formula  system  functional  remark  E_ads (negative for stable adsorption) [eV]
ZnCl2 adsorbate on the (101) surface of α-cristobalite SiO2 with a single silanol coverage of 4.9 per nm²  non-dissociative adsorption, θ = 0.61 nm⁻²  rev-vdW-DF2//r2SCAN+rVV10  the same calculation in r2SCAN+rVV10 missed its lab check  -1.07
NH2 on Si(111) whose top Si atoms each carry one H  non-dissociative adsorption, θ = 0.87 nm⁻²  r2SCAN+rVV10  not checked against measurements; at best metastable, as a reacted form is lower in r2SCAN+rVV10; a bond of the surface opens  -1.19